{"formula": "orthorhombic Ca2 In1 Zn2", "sg": "Cmmm", "xc": "r²SCAN", "real relative permittivity (n² − k²) at 633 nm": -7.3, "ε″(633 nm)": 6.6}
{"formula": "BaPdPt", "sg": "Imma", "xc": "r²SCAN", "real relative permittivity (n² − k²) at 633 nm": 5.6, "ε″(633 nm)": 24}
{"formula": "tetragonal Al2 Hf2 Pt1", "sg": "P4/mbm", "xc": "r²SCAN", "real relative permittivity (n² − k²) at 633 nm": 8.9, "ε″(633 nm)": 23}
{"formula": "YbCo4P12", "sg": "Im-3", "xc": "r²SCAN", "real relative permittivity (n² − k²) at 633 nm": 17, "ε″(633 nm)": 5.2}
{"formula": "tetragonal Ni1 Rh3", "sg": "P4/mmm", "xc": "r²SCAN", "real relative permittivity (n² − k²) at 633 nm": -31, "ε″(633 nm)": 31}
{"formula": "Zr8C3Sb2N3", "sg": "P-3m1", "xc": "r²SCAN", "real relative permittivity (n² − k²) at 633 nm": -7.1, "ε″(633 nm)": 18}
{"formula": "BaAg2Ga6", "sg": "Immm", "xc": "r²SCAN", "real relative permittivity (n² − k²) at 633 nm": -0.67, "ε″(633 nm)": 30}
{"formula": "monoclinic Ca3 Ga4 Si2", "sg": "C2/m", "xc": "r²SCAN", "real relative permittivity (n² − k²) at 633 nm": 6.8, "ε″(633 nm)": 17}
{"formula": "rhombohedral Cu1 Ga2 Mg1 Sc4", "sg": "R-3m", "xc": "r²SCAN", "real relative permittivity (n² − k²) at 633 nm": 1.3, "ε″(633 nm)": 22}
{"formula": "tetragonal Ir3 Nb1 W2", "sg": "P4/mmm", "xc": "r²SCAN", "real relative permittivity (n² − k²) at 633 nm": 9.4, "ε″(633 nm)": 29}
{"formula": "orthorhombic Ir5 Rh4", "sg": "Immm", "xc": "r²SCAN", "real relative permittivity (n² − k²) at 633 nm": -30, "ε″(633 nm)": 38}
{"formula": "SrCu9Si4", "sg": "I4/mcm", "xc": "r²SCAN", "real relative permittivity (n² − k²) at 633 nm": 3.4, "ε″(633 nm)": 27}
{"formula": "tetragonal Ga2 In1 La3", "sg": "P4/mmm", "xc": "r²SCAN", "real relative permittivity (n² − k²) at 633 nm": -2.7, "ε″(633 nm)": 22}
{"formula": "Sr2CaZn2", "sg": "P4/mbm", "xc": "r²SCAN", "real relative permittivity (n² − k²) at 633 nm": -11, "ε″(633 nm)": 6.6}
{"formula": "full-Heusler LiPd2Ge", "xc": "r²SCAN", "real relative permittivity (n² − k²) at 633 nm": -6.6, "ε″(633 nm)": 5.3}
{"formula": "TiRhPtAu", "sg": "I-4m2", "xc": "r²SCAN", "real relative permittivity (n² − k²) at 633 nm": 11, "ε″(633 nm)": 32}
{"formula": "Sc4Au5In", "sg": "P4/mmm", "xc": "r²SCAN", "real relative permittivity (n² − k²) at 633 nm": -4.7, "ε″(633 nm)": 12}
{"formula": "Gd2Ir2O7", "sg": "Fd-3m", "xc": "r²SCAN", "real relative permittivity (n² − k²) at 633 nm": 4.3, "ε″(633 nm)": 0.04}
{"formula": "orthorhombic Ni6 Ta1 Zn5", "sg": "Cmmm", "xc": "r²SCAN", "real relative permittivity (n² − k²) at 633 nm": -3.9, "ε″(633 nm)": 32}
{"formula": "tetragonal Ga1 Y2 Zn1", "sg": "P4/mmm", "xc": "r²SCAN", "real relative permittivity (n² − k²) at 633 nm": -1.3, "ε″(633 nm)": 25}
{"formula": "tetragonal Au6 Ga1 Mg2", "sg": "P4_2/mnm", "xc": "r²SCAN", "real relative permittivity (n² − k²) at 633 nm": -21, "ε″(633 nm)": 14}
{"formula": "tetragonal Al1 Nb1 Ta2", "sg": "P4/mmm", "xc": "r²SCAN", "real relative permittivity (n² − k²) at 633 nm": 6.5, "ε″(633 nm)": 28}
{"formula": "HfNi7As2", "sg": "I4/mmm", "xc": "r²SCAN", "real relative permittivity (n² − k²) at 633 nm": -5.2, "ε″(633 nm)": 26}
{"formula": "Ni3PtSi4", "sg": "Pm", "xc": "r²SCAN", "real relative permittivity (n² − k²) at 633 nm": 7.4, "ε″(633 nm)": 19}